Within PET-OMat-S (machine-learned potential), wurtzite zinc telluride (space group P6₃mc) (+2.4% biaxial strain parallel to (0001)) is found to have an energy relative to the unstrained structure of 9.617 meV per atom and a mean in-plane normal stress in the tension-positive convention of 2.119 GPa.

Within PET-OMAD-S (machine-learned potential), Ba₅Te₃SSe (space group Cm) (under +3.6% shear between [001] and [010]) is found to have an energy relative to the unstrained structure of 4.163 meV per atom and a shear stress τ of 0.977 GPa.

Within DFT-r2SCAN, Ag₂HgGeSe₂Te₂ (space group Fmm2) (-3% [100] uniaxial strain) is found to have an energy relative to the unstrained structure of 2.857 meV per atom and a stress along the uniaxial loading direction (positive for tension) of -1.059 GPa.

RuPt (space group P4/mmm) (under +5.4% shear between [100] and [001]) was studied in MACE-MPA-0 (machine-learned potential), where its energy relative to the unstrained structure equals 26.61 meV per atom and its shear stress τ equals 10.69 GPa.

trigonal selenium (under +2.25% shear between [0001] and [11̄00]) was studied in DFT (LDA) (remark: doubtful: it relaxed to a cell whose proportions differ from the given one's by over 8%), where its energy relative to the unstrained structure equals 1.778 meV per atom and its shear stress τ equals 1.174 GPa.

Within PET-OMat-S (machine-learned potential), RbTlCuAuI4 (space group C2) (+0.5% uniaxial strain along [100]) is found to have an energy relative to the unstrained structure of 0.042 meV per atom and a stress along the uniaxial loading direction (positive for tension) of 0.058 GPa.

A-gadolinium(III) oxide (-3.6% biaxial strain parallel to (101̄0), zero out-of-plane strain) was studied in PET-OMat-S (machine-learned potential), where its energy relative to the unstrained structure equals 35.90 meV per atom and its mean in-plane normal stress in the tension-positive convention equals -11.88 GPa.

half-Heusler TiPtGe (space group F4̄3m) (-1.6% biaxial strain parallel to (001)) was studied in DFT-PBEsol, where its energy relative to the unstrained structure equals 5.605 meV per atom and its mean in-plane normal stress in the tension-positive convention equals -3.058 GPa.

Within PET-OMat-S (machine-learned potential), Y₆In₂GaP₃ (space group C2/m) (+1% biaxial strain parallel to (010), zero out-of-plane strain) is found to have an energy relative to the unstrained structure of 2.083 meV per atom and a mean in-plane normal stress in the tension-positive convention of 1.274 GPa.

Cd5S2Se3 (space group R3m) (-0.5% biaxial strain in the (0001) plane) was studied in Stillinger-Weber (force field), where its energy relative to the unstrained structure equals 0.522 meV per atom and its mean in-plane normal stress in the tension-positive convention equals -0.580 GPa.

LaAgCdSb₂ (space group P3m1) (under +3% shear between [112̄0] and [11̄00]) was studied in rev-vdW-DF2, where its energy relative to the unstrained structure equals 2.216 meV per atom and its shear stress τ equals 0.835 GPa.

Within PET-OMat-S (machine-learned potential), VRh (space group P2/m) (+2% biaxial strain in the (001) plane) is found to have an energy relative to the unstrained structure of 12.29 meV per atom and a mean in-plane normal stress in the tension-positive convention of 6.870 GPa.

ScBiS3 (space group R3c) (+1.6% uniaxial strain along [1-100]) was studied in DFT-r2SCAN, where its energy relative to the unstrained structure equals 1.207 meV per atom and its stress along the uniaxial loading direction (positive for tension) equals 1.006 GPa.

NiPtCu8 (space group P4/m) (+1.6% biaxial strain in the (001) plane) was studied in DFT-r2SCAN, where its energy relative to the unstrained structure equals 2.375 meV per atom and its mean in-plane normal stress in the tension-positive convention equals 1.849 GPa.

Within PET-OMAD-S+D3(BJ) (machine-learned potential), TlSiS₃ (space group P3̄1m) (+1.5% biaxial strain parallel to (0001)) is found to have an energy relative to the unstrained structure of 3.516 meV per atom and a mean in-plane normal stress in the tension-positive convention of 1.805 GPa.

Within DFT-PBEsol, Ruddlesden-Popper strontium orthotitanate (under +3.6% shear between [110] and [001]) is found to have an energy relative to the unstrained structure of 3.819 meV per atom and a shear stress τ of 2.545 GPa.

Y₂PdAg (space group P4/mmm) (-1% biaxial strain parallel to (110)) was studied in optPBE-vdW, where its energy relative to the unstrained structure equals 1.854 meV per atom and its mean in-plane normal stress in the tension-positive convention equals -1.181 GPa.

Ti₂Pt₂GeSi (space group R3m) (-2% biaxial strain parallel to (0001)) was studied in DFT-PBEsol, where its energy relative to the unstrained structure equals 13.91 meV per atom and its mean in-plane normal stress in the tension-positive convention equals -6.678 GPa.

Zn2GeSiN4 (space group I-4) (-3% biaxial strain in the (001) plane, other dimensions held) was studied in DFT-PBEsol, where its energy relative to the unstrained structure equals 29.61 meV per atom and its mean in-plane normal stress in the tension-positive convention equals -14.91 GPa.

Within PET-MAD-S 1.6 (machine-learned potential), B₆P₂AsSb₃ (space group P3m1) (-0.8% biaxial strain parallel to (101̄0)) is found to have an energy relative to the unstrained structure of 1.897 meV per atom and a mean in-plane normal stress in the tension-positive convention of -2.618 GPa.

Within SOGGA, GeSi₁₀C (space group P3m1) (-2% biaxial strain parallel to (0001)) is found to have an energy relative to the unstrained structure of 10.12 meV per atom and a mean in-plane normal stress in the tension-positive convention of -4.331 GPa.

Ca₂NI (space group P6₃/mmc) (+1% biaxial strain parallel to (101̄0)) was studied in DFT-PBEsol, where its energy relative to the unstrained structure equals 1.563 meV per atom and its mean in-plane normal stress in the tension-positive convention equals 1.118 GPa.

Within DFT-r2SCAN, spinel magnesium orthogermanate (-3% [001] uniaxial strain) is found to have an energy relative to the unstrained structure of 6.485 meV per atom and a stress along the uniaxial loading direction (positive for tension) of -6.802 GPa.

Within optB88-vdW, Hf₃S₃SeTe₂ (space group P31m) (under +1.12% shear between [112̄0] and [0001]) is found to have an energy relative to the unstrained structure of 0.094 meV per atom and a shear stress τ of 0.106 GPa.

Ge₃Si₂C (space group P3m1) (+1% biaxial strain parallel to (101̄0)) was studied in HISS, where its energy relative to the unstrained structure equals 2.754 meV per atom and its mean in-plane normal stress in the tension-positive convention equals 2.439 GPa.

Within r2SCAN+SOC, MgCd₃S₂Se₂ (space group R3m) (+2% biaxial strain parallel to (0001), zero out-of-plane strain) is found to have an energy relative to the unstrained structure of 8.709 meV per atom and a mean in-plane normal stress in the tension-positive convention of 3.179 GPa.

Within DFT-r2SCAN, aluminium selenide (Al₂Se₃) (space group Cc) (+1% biaxial strain parallel to (001)) is found to have an energy relative to the unstrained structure of 1.001 meV per atom and a mean in-plane normal stress in the tension-positive convention of 0.614 GPa.

WMo₃S₈ (space group P6̄m2) (under +2.25% shear between [11̄00] and [0001]) was studied in GFN1-xTB (tight binding) (remark: doubtful: it relaxed to a cell whose proportions differ from the given one's by over 8%), where its energy relative to the unstrained structure equals 0.212 meV per atom and its shear stress τ equals 0.168 GPa.

Within r2SCAN+SOC, Mg₂AgGaTe₄ (space group I4̄2m) (+4.5% strain along the [001] axis, no transverse cell relaxation) is found to have an energy relative to the unstrained structure of 10.31 meV per atom and a stress along the uniaxial loading direction (positive for tension) of 2.241 GPa.

Within DFT-r2SCAN, ZrSi₂C₃ (space group Imm2) (+3% [010] uniaxial strain) is found to have an energy relative to the unstrained structure of 6.869 meV per atom and a stress along the uniaxial loading direction (positive for tension) of 5.996 GPa.

alpha-quartz germanium oxide (+3% biaxial strain parallel to (0001), zero out-of-plane strain) was studied in DFT-PBEsol, where its energy relative to the unstrained structure equals 5.671 meV per atom and its mean in-plane normal stress in the tension-positive convention equals 2.113 GPa.

Within DFT-PBEsol, CsRbSbF₅ (space group Amm2) (-1.6% biaxial strain parallel to (100)) is found to have an energy relative to the unstrained structure of 0.822 meV per atom and a mean in-plane normal stress in the tension-positive convention of -0.420 GPa.